First-principles data

Crystal, Symmetry, Case, Functional, Remark, Result
Pt2Si, I4/mmm, "free-standing 0.77 nm diameter [001] nanowire, 18 atoms per repeat, as Pt12Si6, 300 K, current along the wire", DFT (r2SCAN), "not checked against measurements; magnetic here, unlike the bulk, perhaps spuriously; another spin state competes; very sensitive to the Fermi level", ballistic conductance 3.48 G₀; ballistic conductance per cross-sectional area 0.577 ×10¹⁵ S/m²; ratio to the bulk's ballistic conductance per area 0.581; ratio to the bulk's conductivity (at the same constant relaxation time) 0.129; share of the ballistic conductance in the majority spin channel 41 %
PdSi (palladium monosilicide), "Pnma, #62", "unsupported nanowire of diameter 1.36 nm with its axis along [010], made, 34 atoms per repeat, as Pd17Si17, 300 K, current along the wire", DFT (r2SCAN), not checked against measurements, ballistic conductance 7.60 G₀; ballistic conductance per cross-sectional area 0.404 ×10¹⁵ S/m²; ratio to the bulk's ballistic conductance per area 0.822; ratio to the bulk's conductivity (at the same constant relaxation time) 0.470
TaSi₂ (tantalum disilicide), "P6₂22, #180", "unsupported nanowire of diameter 0.65 nm with its axis along [0001], made, 15 atoms per repeat, as Ta5Si10, 300 K, current along the wire", PBEsol + non-self-consistent spin-orbit coupling on rescaled r²SCAN geometries, not checked against measurements; partly reconstructed from the ideal cut, ballistic conductance 2.02 G₀; ballistic conductance per cross-sectional area 0.475 ×10¹⁵ S/m²; ratio to the bulk's ballistic conductance per area 1.41; ratio to the bulk's conductivity (at the same constant relaxation time) 0.936
HfAl₃, "I4/mmm, #139", "unsupported nanowire of diameter 0.62 nm with its axis along [100], made, D022 structure, 7 atoms per repeat, as Al5Hf2, 300 K, current along the wire", DFT (r2SCAN), "not checked against measurements; magnetic here, unlike the bulk, perhaps spuriously; another spin state competes", ballistic conductance (Fermi level shifted by -0.2 eV) 1.37 G₀; ballistic conductance (Fermi level shifted by -0.1 eV) 1.76 G₀; ballistic conductance (Fermi level shifted by +0.1 eV) 2.17 G₀; ballistic conductance (Fermi level shifted by +0.2 eV) 4.50 G₀